DFT results

## amorphous In-Ga-Zn oxide (In:Ga:Zn = 1:4:1), Ga atom (bonded to 5 O; to 4 O without the defect; 1.63 Å from the defect) at an O vacancy (charge +2; the missing O was bonded to 2 Ga and 1 Zn; nearest metals Ga at 1.6 Å, Ga at 2.4 Å, Zn at 2.7 Å, Ga at 3.0 Å and Ga at 3.5 Å)
r²SCAN results
remark: such values missed their lab check; a learned potential made the glass; includes a lasting rearrangement of the glass
⁷¹Ga C_Q: 9.2 MHz
EFG tensor asymmetry: 0.82

## amorphous GaZnO_x (Ga/Zn = 2/1), Ga atom (bonded to 4 O at 1.83 to 1.89 Å) (the lower in coupling of 2 such), defect-free, melt-quenched sample 6
r2SCAN with semicore states results
remark: such values missed their lab check; a learned potential made the glass
⁷¹Ga C_Q: 10.3 MHz

## amorphous InGaO_x (In/Ga = 2/1), Ga atom (bonded to 4 O; 2.40 Å from the defect) at interstitial H (charge -1; as H on metal; nearest metals In at 1.8 Å, In at 2.0 Å, Ga at 2.4 Å, Ga at 3.3 Å and Ga at 3.6 Å)
r²SCAN results
remark: such values missed their lab check; a learned potential made the glass; usually not the lowest form at this charge
⁷¹Ga C_Q: -8.6 MHz
EFG tensor asymmetry: 0.84

## amorphous multicomponent oxide with In, Ga and Zn cations in a mole ratio of 2:3:1, Ga atom (bonded to 4 O; 3.10 Å from the defect) at interstitial H (charge -1; as H on metal; nearest metals Ga at 1.6 Å, In at 2.0 Å, Zn at 3.0 Å, Ga at 3.1 Å and In at 3.5 Å)
LAK on r2SCAN geometries results
remark: such values missed their lab check; a learned potential made the glass; usually not the lowest form at this charge; includes a lasting rearrangement of the glass
⁷¹Ga C_Q: 11.2 MHz

## amorphous GaZnO_x (Ga/Zn = 1/2), Ga atom (bonded to 4 O; 3.36 Å from the defect) at an O vacancy (charge +2; the missing O was bonded to 2 Ga and 1 Zn; nearest metals Zn at 2.8 Å, Ga at 2.9 Å, Ga at 3.0 Å, Zn at 3.0 Å and Ga at 3.3 Å)
HSE06 on r2SCAN geometries results
remark: such values missed their lab check; a learned potential made the glass; includes a lasting rearrangement of the glass
⁷¹Ga C_Q: -23.3 MHz

## amorphous GaZnO_x (Ga/Zn = 5/1), Ga atom (bonded to 4 O; to 5 O without the defect; 3.18 Å from the defect) at an O vacancy holding two H (charge +2; as one H on metal and a hydroxyl; the missing O was bonded to 3 Ga; nearest metals Ga at 1.6 Å, Ga at 2.6 Å, Ga at 3.0 Å, Ga at 3.3 Å and Ga at 3.3 Å)
HSE06 on r2SCAN geometries results
remark: such values missed their lab check; a learned potential made the glass
⁷¹Ga C_Q: -20.0 MHz

## amorphous InGaO_x (In/Ga = 1/1), Ga atom (bonded to 5 O; 3.99 Å from the defect) at an O vacancy holding one H (charge +1; as H on metal; the missing O was bonded to 3 In and 1 Ga; nearest metals In at 2.5 Å, In at 2.5 Å, In at 2.7 Å, Ga at 2.7 Å and In at 3.0 Å)
r²SCAN results
remark: such values missed their lab check; a learned potential made the glass; includes a lasting rearrangement of the glass
⁷¹Ga C_Q: 18.0 MHz
EFG tensor asymmetry: 0.39

## amorphous multicomponent oxide with In, Ga and Zn cations in a mole ratio of 1:3:6, Ga atom (bonded to 4 O; 3.76 Å from the defect) at interstitial H (charge +1; as a hydroxyl; nearest metals Zn at 2.5 Å, Ga at 2.7 Å, In at 2.8 Å, Zn at 3.0 Å and Zn at 3.1 Å)
LAK on r2SCAN geometries results
remark: such values missed their lab check; a learned potential made the glass
⁷¹Ga C_Q: -12.0 MHz

## amorphous GaZnO_x (Ga/Zn = 1/1), Ga atom (bonded to 4 O at 1.83 to 1.90 Å), defect-free, melt-quenched sample 5
r2SCAN with semicore states results
remark: such values missed their lab check; a learned potential made the glass
⁷¹Ga C_Q: -8.3 MHz

## amorphous-phase Ga₂O₃, Ga atom (bonded to 4 O at 1.82 to 1.87 Å) (the lower in coupling of 2 such), defect-free, melt-quenched sample 8
LAK on r2SCAN geometries results
remark: such values missed their lab check; a learned potential made the glass
⁷¹Ga C_Q: -16.1 MHz

## amorphous InGaO_x (In/Ga = 1/5), Ga atom (bonded to 4 O at 1.81 to 1.84 Å), defect-free, melt-quenched sample 6
LAK on r2SCAN geometries results
remark: such values missed their lab check; a learned potential made the glass
⁷¹Ga C_Q: -6.8 MHz

## amorphous GaZnO_x (Ga/Zn = 1/5), Ga atom (bonded to 4 O at 1.81 to 1.88 Å) (the lower in coupling of 2 such), defect-free, melt-quenched sample 5
r2SCAN with semicore states results
remark: such values missed their lab check; a learned potential made the glass
⁷¹Ga C_Q: -13.7 MHz